Within PBEsol, Zn3SeTe2 (space group P-3m1) is found to have a crystal density of 6.921 g/cc, a ⟨dNN⟩ of 2.736 Å, a lattice parameter a of 3.881 Å, a c-axis length of 9.755 Å and a mean bond length between the Zn site and its 6 nearest neighbours of 2.770 Å. HfTi2VSe8 (space group P2) was studied in PBE, where its crystal density equals 5.377 g/cc, its ⟨dNN⟩ equals 2.451 Å, its lattice parameter a equals 6.571 Å, its lattice constant b equals 7.375 Å, its c-axis length equals 6.625 Å and its β (conventional cell) equals 113.0 degrees. Within PBEsol, ordered Hf0.5Zr0.5O2 (space group P2_1/m) is found to have a crystal density of 7.997 g/cc, a ⟨dNN⟩ of 2.065 Å, a lattice parameter a of 5.399 Å, a lattice constant b of 3.451 Å, a c-axis length of 7.679 Å and a β (conventional cell) of 104.4 degrees. SiC (space group Cm) was studied in r²SCAN, where its crystal density equals 3.159 g/cc, its ⟨dNN⟩ equals 1.749 Å, its lattice parameter a equals 10.86 Å, its lattice constant b equals 2.829 Å, its c-axis length equals 4.515 Å and its β (conventional cell) equals 114.3 degrees. In experiments on SiC (hexagonal, P63mc), the density is 3.17 g/cm³ (single crystal). ScB2N3 (space group R-3c) was studied in rev-vdW-DF2, where its crystal density equals 3.005 g/cc, its ⟨dNN⟩ equals 1.557 Å, its lattice parameter a equals 4.874 Å, its c-axis length equals 17.50 Å and its mean bond length between the Sc site and its 3 nearest neighbours equals 2.060 Å. Within PBEsol, Cs2AgYF6 (space group Fm-3m) is found to have a crystal density of 4.952 g/cc, a ⟨dNN⟩ of 2.402 Å, a lattice parameter a of 9.179 Å and a mean bond length between the F site and its 2 nearest neighbours of 2.295 Å. SbB3N4 (space group Pmm2) was studied in PBE+D3(BJ), where its crystal density equals 3.400 g/cc, its ⟨dNN⟩ equals 1.473 Å, its lattice parameter a equals 2.663 Å, its lattice constant b equals 6.341 Å, its c-axis length equals 6.081 Å and its mean bond length between the Sb site and its 3 nearest neighbours equals 2.182 Å. Ta2MoHg (space group Fm-3m) was studied in PBEsol, where its crystal density equals 15.68 g/cc, its ⟨dNN⟩ equals 2.829 Å, its lattice parameter a equals 6.534 Å and its mean bond length between the Hg site and its 8 nearest neighbours equals 2.829 Å. MgAl2SiO6 (space group P-6m2) was studied in PBE, where its crystal density equals 3.413 g/cc, its ⟨dNN⟩ equals 1.802 Å, its lattice parameter a equals 3.121 Å and its mean bond length between the Al site and its 3 nearest neighbours equals 1.888 Å. Within r²SCAN, cubic SrHfO3 (space group Pm-3m) is found to have a crystal density of 7.537 g/cc, a ⟨dNN⟩ of 2.223 Å, a lattice parameter a of 4.106 Å and a minimum nearest-neighbour distance for Hf of 2.053 Å. Measurements on it find a = 4.08 Å (perovskite, cubic perovskite cell). Measurements on SrHfO3 (perovskite) find a density of 7.74 g/cm³ (from unit-cell volume). Within PBE, KScHf2O6 (space group Amm2) is found to have a crystal density of 6.370 g/cc, a ⟨dNN⟩ of 2.095 Å, a lattice parameter a of 8.200 Å, a lattice constant b of 5.704 Å, a c-axis length of 5.986 Å and a d_avg (Sc site to first-shell neighbours) of 1.960 Å. ScAl4BN6 (space group P3m1) was studied in PBEsol, where its crystal density equals 3.313 g/cc, its ⟨dNN⟩ equals 1.824 Å, its lattice parameter a equals 3.093 Å, its c-axis length equals 14.99 Å and its mean bond length between the Sc site and its 4 nearest neighbours equals 2.009 Å.